DFT results

## PdRu6Sn4 (space group #156)
DFT-r2SCAN results
density of states within about 0.4 eV of the Fermi level: 0.696 states/eV per atom
spin polarisation near the Fermi level: -8.30 %
largest spin moment on one atom: 1.565 μB

## Ti3TaMn4 (space group #12)
DFT-HSE06 results
density of states within about 0.4 eV of the Fermi level: 0.917 states/eV per atom

## Cd3Al2O6 (space group #160)
vdW-DF3-opt2 results
density of states within about 0.4 eV of the Fermi level: 0.190 states/eV per atom

## IrRhPt4Al8 (space group #10)
optPBE-vdW results
density of states within about 0.4 eV of the Fermi level: 0.178 states/eV per atom